An ordered monolayer of the alcohol C12H26O (R-OH → RO* + ½ H2, R = dodecyl) on bare Pt(111) (3.75 molecules per nm², 1 per cell) was studied in BEEF-vdW on rev-vdW-DF2 geometries (remark: not checked against measurements), where its reaction energy per molecule relative to the uncoated surface and gas-phase molecules (negative = favorable) equals -0.15 eV and its substrate work function before coating equals 5.92 eV.
Within rev-vdW-DF2, an ordered monolayer of the silanetriol C2H8O3Si (O-H* + R-Si(OH)3 → O-Si(OH)2R* + H2O, R = ethyl) on 4H-SiC(0001), with one OH on each top Si atom (4.88 molecules per nm², 2 per cell) (remark: not checked against measurements; on the hexagonally stacked one of this polytype's two terraces; the silanes aren't cross-linked) is found to have a reaction energy per molecule relative to the uncoated surface and gas-phase molecules (negative = favorable) of -0.01 eV and an areal reaction energy ΔE/A (uncoated surface and gas as reference, ΔE < 0 favorable) of 0.0 eV/nm².
An ordered monolayer of the alcohol C12H26O (R-OH → RO* + H*, R = dodecyl, H* on a surface anion) on clean rutile SnO2(110) slab (molecular coverage 2.33 nm⁻², 1 per periodic cell) was studied in optB88-vdW on rev-vdW-DF2 geometries (remark: not checked against measurements; sensitive to the slab's thickness), where its reaction energy per molecule relative to the uncoated surface and gas-phase molecules (negative = favorable) equals -3.20 eV.
Within BEEF-vdW on rev-vdW-DF2 geometries, an ordered monolayer of the carboxylic acid C8H8O2 (R-COOH → RCOO* + H*, R = benzyl, H* on a surface anion) on clean anatase TiO2(101) surface (molecular coverage 3.45 nm⁻², 2 per periodic cell) (remark: not checked against measurements) is found to have a reaction energy per molecule relative to the uncoated surface and gas-phase molecules (negative = favorable) of -1.21 eV.
An ordered monolayer of the carboxylic acid C19H38O2 (R-COOH → RCOO* + H*, R = octadecyl, H* on a surface anion) on pristine RuO2(110) (molecular coverage 2.55 nm⁻², 1 per periodic cell) was studied in r2SCAN+rVV10 on rev-vdW-DF2 geometries (remark: not checked against measurements; r2SCAN+rVV10's magnetism here may be an artefact; without spin, though the layer may be magnetic), where its reaction energy per molecule relative to the uncoated surface and gas-phase molecules (negative = favorable) equals -4.31 eV.
An ordered monolayer of the phosphonic acid C12H24F3O3P (R-PO(OH)2 → RPO3H* + ½ H2, R = 12,12,12-trifluorododecyl) on unmodified iridium (111) (molecular coverage 3.14 nm⁻², 1 per periodic cell) was studied in rev-vdW-DF2 (remark: not checked against measurements; a thicker slab probably binds a little more strongly), where its reaction energy per molecule relative to the uncoated surface and gas-phase molecules (negative = favorable) equals -2.25 eV and its areal reaction energy ΔE/A (uncoated surface and gas as reference, ΔE < 0 favorable) equals -7.1 eV/nm².
An ordered monolayer of the phosphonic acid C8H19O3P (R-PO(OH)2 → RPO3H* + ½ H2, R = octyl) on unmodified rhodium (111) (molecular coverage 4.6 nm⁻², 2 per periodic cell) was studied in r2SCAN+rVV10 on rev-vdW-DF2 geometries (remark: not checked against measurements), where its reaction energy per molecule relative to the uncoated surface and gas-phase molecules (negative = favorable) equals -2.34 eV and its substrate work function before coating equals 5.25 eV.
An ordered monolayer of the thiol C6H5F9S (R-SH → RS* + H*, R = 1H,1H,2H,2H-perfluorohexyl, H* on a surface anion) on pristine AlN(10-10) (molecular coverage 2.16 nm⁻², 1 per periodic cell) was studied in r2SCAN+rVV10 on rev-vdW-DF2 geometries (remark: not checked against measurements), where its reaction energy per molecule relative to the uncoated surface and gas-phase molecules (negative = favorable) equals -3.77 eV.
Within rev-vdW-DF2, an ordered monolayer of the phosphonic acid C11H25O3P (R-PO(OH)2 → RPO3H* + ½ H2, R = undecyl) on bare Al(111) (4.84 molecules per nm², 1 per cell) (remark: not checked against measurements; a thicker slab binds a little more weakly) is found to have a reaction energy per molecule relative to the uncoated surface and gas-phase molecules (negative = favorable) of -3.27 eV and an areal reaction energy ΔE/A (uncoated surface and gas as reference, ΔE < 0 favorable) of -15.8 eV/nm².
Within BEEF-vdW on rev-vdW-DF2 geometries, an ordered monolayer of the carboxylic acid C9H18O2 (R-COOH → RCOO* + ½ H2, R = octyl) on Ta-terminated (0001) face of θ-TaN (molecular coverage 5.38 nm⁻², 2 per periodic cell) (remark: not checked against measurements; the uncoated surface has a lower, rebuilt form; a carboxylate has bent over, and binds through its carbon too) is found to have a reaction energy per molecule relative to the uncoated surface and gas-phase molecules (negative = favorable) of -2.64 eV.
Within BEEF-vdW on rev-vdW-DF2 geometries, an ordered monolayer of the carboxylic acid C12H22O2 (R-COOH → RCOO* + H*, R = undec-10-enyl, H* on a surface anion) on uncovered (10-10) surface of hexagonal wurtzite-type ZnO (molecular coverage 2.98 nm⁻², 1 per periodic cell) (remark: not checked against measurements) is found to have a reaction energy per molecule relative to the uncoated surface and gas-phase molecules (negative = favorable) of -2.84 eV.
An ordered monolayer of the phosphonic acid C12H11O3P (R-PO(OH)2 → RPO3H* + ½ H2, R = biphenyl-4-yl) on unmodified cobalt (0001) (molecular coverage 3.81 nm⁻², 2 per periodic cell) was studied in r2SCAN+rVV10 on rev-vdW-DF2 geometries (remark: not checked against measurements), where its reaction energy per molecule relative to the uncoated surface and gas-phase molecules (negative = favorable) equals -2.42 eV and its substrate work function before coating equals 5.12 eV.